WC-type NbN, +1% biaxial strain in the (0001) plane by r2SCAN → frequency of the lowest Γ-point optical mode (negative values denote imaginary frequencies) 506.2 1/cm
FeCoPtNi (Pmmm, orthorhombic) by PBEsol → electronic density of states near the Fermi level (within about 0.2 eV) 0.728 states/eV per atom, mean magnitude of the group velocity on the Fermi surface 3.407 10⁵ m/s, spin polarization around the Fermi energy -47.19 %, highest spin magnetic moment among all atomic sites 2.885 μB
TlSe-type InGaSe2 (I4/mcm) by r2SCAN+rVV10 (remark: doubtful: it includes the strain energy of another functional's geometry) → relative energy vs. the P-6m2 polymorph 63.49 meV/atom
ordered Cs₀.₅Rb₀.₅SnCl₃ (P4/mmm, tetragonal) by PET-OMat-S (machine-learned potential) → enthalpy of formation -1.59 eV/atom
Ti3Cu2Al2 (I4mm), -4.5% biaxial strain in the (001) plane by r2SCAN → volume 14.2 A^3/atom
rock-salt VC (Fm-3m) by rev-vdW-DF2 → enthalpy of formation -0.56 eV/atom [observed: formation enthalpy -100.9 kJ/mol (NaCl type)]
cubic TlBr (Pm-3m, cubic), on the lattice of TlI by MS2 → average electron effective mass 0.26 m0 [observed: unstrained TlBr (Pm-3m): electron mass 0.52 m_e (polaron mass, cyclotron resonance)]
rocksalt BaSe by HSE06@PBE → theoretical smallest direct gap 2.908 eV [observed: smallest direct gap 3.66 eV (NaCl structure, 2 K, at X)]
ordered Sn₀.₅GeSi₁.₅N₄ (Pm, monoclinic), -1.2% biaxial strain in the (010) plane by optB88-vdW → theoretical smallest direct gap 2.458 eV
VCo2NiSi2 (P21/m) by PBE (remark: doubtful: it includes the strain energy of another functional's geometry) → enthalpy of formation -0.48 eV/atom
Co4NiIrCu2 (P2/m) by LDA → enthalpy of formation 0.16 eV/atom
SnMgO₂ (Imma, orthorhombic), +2% biaxial strain in the (001) plane by HSE06 → theoretical smallest direct gap 2.705 eV
ordered Cd₀.₇₅Zn₀.₂₅Te (P3m1, trigonal) by PBEsol → theoretical smallest direct gap 0.690 eV
hcp Al (P6₃/mmc, hexagonal) by r2SCAN+rVV10 → elastic constant C13 61.71 GPa, elastic constant C33 143.4 GPa, elastic constant C44 20.96 GPa, Hill-averaged Poisson ratio 0.347, polycrystalline longitudinal sound velocity 6.819 km s⁻¹, v_t (polycrystal) 3.301 km s⁻¹ [observed: Al (Fm-3m): Poisson's ratio 0.34 (bulk), longitudinal speed of sound 6350 m/s (ultrasonic); Al (phase not stated): transverse speed of sound 3.04 km/s (rolled, isotropic)]
HfSiO₄ (Fmmm, orthorhombic), -2.4% uniaxial strain along [010] by HSE06@PBE → theoretical smallest direct gap 5.978 eV
HfZr2S6 (P-3m1) by PET-MAD-S 1.6+D3(BJ) (machine-learned potential) → G_VRH 24.82 GPa, Young's modulus (Voigt–Reuss–Hill average) 61.27 GPa, elastic constant C11 137.7 GPa, elastic constant C12 24.77 GPa, elastic constant C13 10.40 GPa, elastic constant C33 40.69 GPa